crystal & symmetry & functional & remark & formation energy per atom [eV atom⁻¹] \\
\hline
Heusler TiNi2Al & - & r²SCAN & doubtful: it includes the strain energy of another functional's geometry & -0.63 \\
Ga4TeSe2S & P3m1 & PBE+D3 & - & -0.56 \\
Mg3Ir & P6_3/mmc & r²SCAN & - & -0.36 \\
InB4N4P & R3m & LDA & - & -0.67 \\
BiSb3Se3Te3 & R3m & PBE+D3(BJ) & - & -0.23 \\
SiGeO4 & Cmmm & r²SCAN & - & -2.36 \\
Y3TlZnP4 & P-43m & LDA & - & -0.74 \\
Mg2GeSiN4 & P2_1 & PW91 & doubtful: it includes the strain energy of another functional's geometry & -0.87 \\
A15 V3Ga & Pm-3n & MS2 & - & -0.23 \\
YbMg2Sb2 & P-3m1 & PBEsol & doubtful & -0.73 \\
TiPdNi2Si4 & Pm & PBEsol & - & -0.52 \\
RhCuAl4 & P4/mmm & SevenNet-l3i5 (machine-learned potential) & - & -0.44 \\
NbW3Se8 & Pmm2 & PBE+D3(BJ) & - & -0.62 \\
Ca2MgF6 & Immm & SevenNet-0 (machine-learned potential) & - & -3.69 \\
InGa3AlSb5 & Imm2 & PBE & - & -0.14 \\
Ca2BiTaO6 & Pmm2 & PBE & - & -2.41 \\